Calculated properties

Al2 O1 Ti6 in No. 164
functional: GAM
theoretical band gap: 0.00 eV

Mn2 Si1 Ta1 in No. 225
functional: r2SCAN
theoretical band gap: 0.00 eV

CaRuO3 in Cmcm
functional: HSE06
theoretical band gap: 0.00 eV
experiment: CaRuO3 (Pnma): band gap = 0 eV (a metal, no gap)

NiBiTe in Pmn21, (100) surface, 11.9 Å film
functional: HSE06
theoretical band gap: 0.00 eV

Ga2 S3 in No. 8
functional: HSE06
theoretical band gap: 2.60 eV
experiment: Ga2 S3 (Cc): band gap = 3.4 eV

Ag3 Pd5(110) surface in No. 69, 9.1 Å thick film
functional: PBEsol
theoretical band gap: 0.00 eV

Pt2Ni3Al5 in P4/mmm, (101) surface, 11.6 Å film
functional: HISS
theoretical band gap: 0.00 eV

In2 Pd4 Sb2 Ti3 Zr1 in No. 5
functional: HSE12
theoretical band gap: 0.82 eV

Au5 Ba1(10-10) surface in No. 191, 4.0 Å thick film
functional: HSE06
theoretical band gap: 0.00 eV
experiment: bulk Au5 Ba1 (P6/mmm): band gap = 0 eV (a metal, no gap)

Si1 Ta2(100) surface in No. 62, 13.4 Å thick film
functional: HSE06
theoretical band gap: 0.00 eV
experiment: bulk Si1 Ta2 (I4/mcm): band gap = 0 eV (metallic, no gap)

In2 N4 Sc1 Y1 in No. 11
functional: PBEsol
theoretical band gap: 1.18 eV

Cu1 Ni2 Ru3 in No. 5
functional: v2-sregTM
theoretical band gap: 0.00 eV

BaGeO3 in P212121
functional: MS2
theoretical band gap: 4.08 eV

Co4 Ge6 Mg1 in No. 121
functional: LDA
theoretical band gap: 0.00 eV

Sc5GaTe4 in I4/m
functional: HSE06
theoretical band gap: 0.00 eV

Ag2 Hg1 O1 Se3 Si1 in No. 8
functional: PBEsol
remark: doubtful: the gap is so narrow that the bands may be crossed or inverted
theoretical band gap: 0.11 eV

Al2 Ga2 In1 P5(010) surface in No. 8, 7.8 Å thick film
functional: PBEsol
theoretical band gap: 1.26 eV

Ag1 Pd1 S4 in No. 13
functional: HISS
theoretical band gap: 0.00 eV

Co3 Si2 in No. 164
functional: HISS
theoretical band gap: 0.00 eV

In1 Lu2 Ni2(100) surface in No. 127, 7.2 Å thick film
functional: optB88-vdW
theoretical band gap: 0.00 eV

IrPt8 in I4/mmm, (100) surface, 8.3 Å film
functional: v2-sregTM
theoretical band gap: 0.00 eV

ZrS2I2 in P-1, sheet, 1 layer
functional: LDA
theoretical band gap: 1.41 eV

Ru3 Sc2 Si3 Ti1(010) surface in No. 38, 5.8 Å thick film
functional: rev-vdW-DF2
theoretical band gap: 0.00 eV

Ga2 Ge2 O7(010) surface in No. 14, 4.9 Å thick film
functional: HSE06
theoretical band gap: 3.82 eV